Simulation summary

DFT-r2SCAN predicts that La₂Ag₃ in I4/mmm has a formation energy of -0.24 eV per atom. r2SCAN+rVV10 predicts that AlI₃Cl₄ in Pmn2₁ has a formation energy of -0.94 eV per atom. r2SCAN+U gives LiMn₂F₆ in C2 a formation energy of -2.88 eV per atom. DFT-r2SCAN predicts that Ti₅NbPt₆ in Cmmm has a formation energy of -0.93 eV per atom.